Calculated properties

orthorhombic RuB2(110) with a hexagonal La(0001) overlayer by r2SCAN+rVV10 => work of separation 3.34 J/m², shortest distance across 2.64 Å, contact potential -1.95 eV
crystalline TiN gate on Al2O3, with 7 O/nm² at the interface by r2SCAN with HSE06 band edges (remark: a learned potential made the glass; doubtful) => hole barrier 2.732 eV
Ga0.7Al0.3O0.91N0.39/4H-SiC insulator-semiconductor interface by r²SCAN (remark: a learned potential made the glass) => insulator density 4.354 g/cm³, insulator's optical permittivity 3.666
Mo0.5W0.5Se2 on WTe2 by r2SCAN+rVV10 with HSE06 band edges => electron barrier from the lower sheet into the upper -0.079 eV